DFT results

crystal, symmetry, case, method, remark, result, measured
Li4AgCu, Amm2, -, HISS, -, computed band gap 0.0 eV, -
Ti4Co3Pd, R-3m, "(11-20) surface, 10.6 Å film", r2SCAN, doubtful, work function Φ 4.1 eV, -
Cs2TiSb2, Ibam, "neutral cesium interstitial (Cs(i)), 30-atom cell", r2SCAN, -, net spin magnetization integrated over the cell 1 Bohr magnetons; largest local magnetic moment (spin contribution) 0.607 Bohr magnetons, -
CsHF, C2/m, "substitutional barium impurity at the cesium site (BaCs), 1 in 8", HSE06, doubtful, net spin magnetization integrated over the cell 0.500 Bohr magnetons; largest local magnetic moment (spin contribution) 0.007 Bohr magnetons, -
(0001)-oriented Sm-type Li surface, -, 7.4 Å film, HSE06, doubtful: it includes the strain energy of another functional's geometry, E_surf 0.5 J m-2, -
(001)-oriented BaCa2Sn surface, Cmcm, 9.0 Å film, rev-vdW-DF2, -, density of states N(E) averaged over approximately EF ± 0.2 eV 1.208 states/eV per atom, -
Sr3V2O8, R-3m, "Sn substituting for V, 25% Sn", r2SCAN, -, lattice constant a 5.644 Å; lattice constant c 20.43 Å; average of the 4 shortest interatomic distances from the doping site 1.929 Å; relative change in volume per atom 2.825 %, -
B1 HfC, -, "substitutional ruthenium impurity at the hafnium site (RuHf), 1 in 16", r²SCAN+SOC, -, substitutional energy 4.5 eV, -
K5AuO2Te, P4/mmm, "neutral missing potassium atom (VK) (10-fold site), 36-atom cell", HSE06, -, computed widest band gap in the vicinity of the Fermi level 2.390 eV; computed occupied-unoccupied gap 0.000 eV; net spin magnetization integrated over the cell 1 Bohr magnetons; largest local magnetic moment (spin contribution) 0.122 Bohr magnetons, -
Mg3IrCu2, P-3m1, "substitutional nickel impurity at the copper site (NiCu) (site 3 of 3), 1 in 12", optB88-vdW, doubtful: it includes the strain energy of another functional's geometry, substitutional energy -0.1 eV, -
ZnBi2O6, P-31m, -, HSE06, -, lattice constant a 5.424 Å; lattice constant c 4.521 Å; calculated density 8.352 g/cc; mean nearest-neighbor separation 2.106 Å; shortest nearest-neighbor distance 2.095 Å, -
Zr2AgAl2, P4/mbm, -, r2SCAN, -, ΔEf -0.4 eV atom⁻¹, -
MnPtSe3S, Pm, -, r²SCAN+rVV10, -, calculated density 6.891 g/cc; mean nearest-neighbor separation 2.432 Å; lattice constant a 5.597 Å; lattice parameter b 3.605 Å; lattice constant c 6.197 Å; β angle of the conventional unit cell 90.30 deg, -
(110)-oriented Cu8Sb surface, I4/mmm, 11.0 Å film, r2SCAN, -, mean nearest-neighbor separation 2.509 Å; film thickness t from the outermost nuclear positions 9.206 Å; shortest nearest-neighbor distance 2.470 Å, -
chalcopyrite CdGeAs2, -, -, r2SCAN, -, bulk modulus B 61 GPa, bulk modulus = 70 GPa
(0001)-oriented Au2CuZn4 surface, R-3m, 6.8 Å film, r²SCAN+SOC, -, work function Φ 4.1 eV, -